{"compound": "Hf1 O4 W1", "space_group": "P2_1/c", "method": "r²SCAN", "density [g/cm³]": 10.17, "energy above competing phases [meV/atom]": 40, "cohesive energy [eV/atom]": 7.19, "states at Fermi level [per eV per atom]": 0.06}
{"compound": "Ge2 O5 Ti2", "space_group": "P-4m2", "method": "r2SCAN+U", "density [g/cm³]": 4.54, "energy above competing phases [meV/atom]": 43, "states at Fermi level [per eV per atom]": 0.02}
{"compound": "Ca3Sb2S3", "space_group": "P4/nmm", "method": "r²SCAN", "density [g/cm³]": 3.71, "energy above competing phases [meV/atom]": 118, "cohesive energy [eV/atom]": 4.25, "states at Fermi level [per eV per atom]": 0.09}
{"compound": "Ag2 Ni1 Zr1", "space_group": "P-1", "method": "r²SCAN", "density [g/cm³]": 8.95, "energy above competing phases [meV/atom]": 14, "cohesive energy [eV/atom]": 4.23, "states at Fermi level [per eV per atom]": 0.50}
{"compound": "O4 Ru1 Ti1", "space_group": "P2/c", "method": "r²SCAN", "density [g/cm³]": 5.67, "cohesive energy [eV/atom]": 5.89}
{"compound": "Be3 Mg1 P4 Si1", "space_group": "P6_3mc", "method": "r²SCAN", "density [g/cm³]": 2.41, "energy above competing phases [meV/atom]": 156, "cohesive energy [eV/atom]": 3.85}
{"compound": "Mn2Sc2S5", "space_group": "C2/m", "method": "r2SCAN+rVV10", "density [g/cm³]": 3.42, "cohesive energy [eV/atom]": 5.12}
{"compound": "LaCmAu2", "space_group": "C2/m", "method": "r²SCAN", "density [g/cm³]": 12.26, "energy above competing phases [meV/atom]": 9, "cohesive energy [eV/atom]": 4.49, "states at Fermi level [per eV per atom]": 0.59}
{"compound": "H6 Li2 Pt1", "space_group": "Fm-3m", "method": "r²SCAN", "density [g/cm³]": 4.77, "energy above competing phases [meV/atom]": -44, "cohesive energy [eV/atom]": 2.96}
{"compound": "Be2 O5 Zn3", "space_group": "P2_1", "method": "r²SCAN", "density [g/cm³]": 5.14, "energy above competing phases [meV/atom]": 38, "cohesive energy [eV/atom]": 4.76}
{"compound": "HfGe4Bi5", "space_group": "P1", "method": "r2SCAN+rVV10", "density [g/cm³]": 8.86, "energy above competing phases [meV/atom]": 116, "cohesive energy [eV/atom]": 3.61, "states at Fermi level [per eV per atom]": 0.29}
{"compound": "Bi1 S1 Sb1", "space_group": "C2/m", "method": "r²SCAN", "density [g/cm³]": 6.86, "energy above competing phases [meV/atom]": 24, "cohesive energy [eV/atom]": 2.81, "states at Fermi level [per eV per atom]": 0.11}
{"compound": "Cd2 F1 H1 O2", "space_group": "C2/m", "method": "r2SCAN+rVV10", "density [g/cm³]": 6.02, "energy above competing phases [meV/atom]": 86, "cohesive energy [eV/atom]": 3.43}
{"compound": "Sn2(S2)(P2S6)2", "space_group": "I4/mmm", "method": "r2SCAN+rVV10", "density [g/cm³]": 2.07, "energy above competing phases [meV/atom]": 252, "cohesive energy [eV/atom]": 3.29}
{"compound": "Co1 Mn2 Y1", "space_group": "P2/c", "method": "r²SCAN", "density [g/cm³]": 6.33, "energy above competing phases [meV/atom]": 95, "cohesive energy [eV/atom]": 3.90, "states at Fermi level [per eV per atom]": 0.73}
{"compound": "Au2 O6 Ru1", "space_group": "P2_1/c", "method": "r2SCAN+rVV10", "density [g/cm³]": 9.18, "energy above competing phases [meV/atom]": 69, "cohesive energy [eV/atom]": 3.94, "states at Fermi level [per eV per atom]": 0.36}